First-principles data

crystal & symmetry & system & functional & remark & result \\
\hline
RhAl & Pm-3m & Nb diffusion via vacancies, replacing aluminum, with an aluminum-site vacancy as its partner & r2SCAN meta-GGA & - & net Bader charge of the Nb atom in the transition state 1.43 e; μ(Nb) at the transition state 0 μ_B; relaxation volume at the saddle point 6.1 Å3; nearest niobium-rhodium distance at the transition state 2.37 angstrom \\
MoP & P-6m2 & Nb migration by the vacancy mechanism, on Mo's site, paired with a vacancy of Mo & r2SCAN meta-GGA & a structure wasn't relaxed in its final electronic state & Bader charge of Nb in the lowest-energy configuration 1.27 e; magnetic moment of Nb in the lowest-energy state 0 μ_B; relaxation volume in the lowest-energy state 0.2 Å3; minimum Nb-P distance in the ground state 2.48 angstrom; minimum Nb-Mo distance in the ground state 3.19 angstrom \\
MoN & Pnma & interstitial Nb (Nb_i) diffusion, b < c < a & r2SCAN meta-GGA & - & Bader charge of Nb in the lowest-energy configuration 1.80 e; magnetic moment of Nb in the lowest-energy state 0 μ_B; relaxation volume in the lowest-energy state 24.9 Å3; minimum Nb-N distance in the ground state 2.15 angstrom; minimum Nb-Mo distance in the ground state 2.68 angstrom \\
monoclinic ZrO2 & P21/c & Hf_Zr–Nb_Zr complex, charge +1, atom: Nb with 7 O at 1.92 to 2.28 Å, part of the defect & r2SCAN meta-GGA & - & ground-state q_Bader(Nb) 2.83 e \\